Calculated properties

Q: What does r2SCAN+D3(BJ) give for TeSe5 (C2)?
A: The density is 5.116 g/cm³, the mean distance to the nearest neighbour is 2.425 Å, the lattice constant a is 12.80 Å, the lattice constant b is 4.304 Å, the lattice constant c is 7.627 Å and the β of the conventional cell is 126.2 °.

Q: What does LDA give for the (010) surface of Ag2CuAl2 (Immm) (5.9 Å film)?
A: The density of states within about 0.2 eV of the Fermi level is 0.455 states/eV per atom.